First-principles data

We ran DFT-LDA on a freestanding sheet of ordered As2Se2.5S0.5 (remark: doubtful: it relaxed to a cell whose proportions differ from the given one's by over 8%) and found that its electron affinity is 3.81 eV.
We ran r2SCAN+rVV10 on a sheet of BiSbSTe2 (R3m) (2 layers) (remark: doubtful) and found that its electron affinity is 4.54 eV.
We ran r2SCAN+rVV10 on a sheet of InGaSeTe (R3m) (2 layers) (remark: doubtful) and found that its electron affinity is 4.49 eV.
We ran r2SCANh on a Mg2Zn2S3Se(11-20) slab (P3m1, no. 156) (3.9 Å thick layer) and found that its electron affinity is 2.67 eV.